Computed values

HSE06 gives the carbon–germanium complex (C_i–Ge_Si) in diamond cubic Si (Fd-3m, #227) (charge +1, spin 1/2, about Cs symmetry, nucleus: Si with 4 Si at 2.34 to 2.36 Å, 3.31 Å from the atom with the most spin, mean of 2 alike) (remark: sensitive to the k-mesh; rough, as it's sensitive to the k-mesh; the isotropic part lacks core polarization) an isotropic ²⁹Si hyperfine coupling a of -26.7 MHz and an axial ²⁹Si hyperfine coupling b (A∥ = a + 2b) of -5.14 MHz.